r²SCAN predicts that ordered TlKSe₀.₅S₀.₅ [P2₁/c] (2:2 superlattice) has an average nearest-neighbor distance around S (CN = 7) of 3.123 Å and an average nearest-neighbor distance around Se (CN = 7) of 3.199 Å.